Calculated properties

crystal; space group; system; method; γ_surf [J/m^2]
SrMgAu; Pnma; (010) surface, 8.9 Å film; PET-OMat-S (machine-learned potential); 0.6